crystal  space group  method  formation enthalpy [eV atom⁻¹]
LaPdSb  P63mc  DFT (r2SCAN)  -1.27
Na₂La₂CuB₃O₉  Amm2, #38  DFT (r2SCAN)  -2.66
TaTi₂P₆TeO₂₄  R3, #146  r²SCANh  -2.51
AlCuSe₂  Pmc2₁, #26  r²SCAN+rVV10  -0.72
FeCo2Be  Fm-3m  DFT (r2SCAN)  -0.15
Ni₃Co  R3̄m, #166  DFT (r2SCAN)  0.02
Sn₂Hf₂Sr₆Ba₂O₁₄SeS  C2, #5  DFT (r2SCAN)  -2.94
Pt₂PdLa₂Ba  Cmcm, #63  r²SCAN+rVV10  -1.00